{"formula": "Σ13(320) grain boundary in Mo, second form, with C in hole 1 and O in hole 2", "xc": "DFT-r2SCAN", "segregation energy per defect [eV]": -2.41, "boundary energy [J/m²]": 0.0434, "excess volume [Å]": 0.457}
{"formula": "Σ3 (110) twist boundary in molybdenum with interstitial sulfur at position 1", "xc": "PET-MAD (a learned potential)", "segregation energy per defect [eV]": -0.219, "boundary energy [J/m²]": 0.486, "excess volume [Å]": 0.545}
{"formula": "Σ9(114) grain boundary in W with H at interstitial site 1 and C at interstitial site 3", "xc": "PET-MAD (a learned potential, grain ang: 16, relaxed ang: 12)", "segregation energy per defect [eV]": -1.74, "excess volume [Å]": 0.506}
{"formula": "a Σ13(510) grain boundary in Cu, second form, with S in hole 2", "xc": "PET-MAD (a learned potential)", "segregation energy per defect [eV]": -0.923, "boundary energy [J/m²]": 0.584, "excess volume [Å]": 0.643}